DFT results

W2NiB2 (Immm), S substituting for B, 1 in 14 | SOGGA11 | DOS within ~0.4 eV of E_F 0.342 states/eV per atom